Simulation summary

| crystal | symmetry | method | calculated bandgap of the photodiode absorber [eV] |
|---|---|---|---|
| rhombohedral Ba2CuO2Cl | R-3m, no. 166 | HSE06, with r2SCAN's spin-orbit correction | 3.94 |